With HSE06, we obtain for C on N's site with added H near the interface of Al2O3 on GaN(0001) (4.1 Å into the GaN from interface 1, the Ga face, (0001), of GaN against Al2O3) (remark: one site in one model; this method missed its lab check) an isotropic C-13 hyperfine coupling of the atom with the most spin (charge state +1) of 45.2 MHz.
Calculations on the carbon interstitial (C_i) in the vicinity of the SiO2–4H-SiC(1-100) interface (6.2 Å into 4H-SiC from interface 2, configuration with 1 C + 2 Si neighbours in the +2 state and 4 Si neighbours in the -2 state) with HSE06 (remark: one site in one model; this method missed its lab check) yield an isotropic C-13 hyperfine coupling of the atom with the most spin (charge state +1) of 24.9 MHz.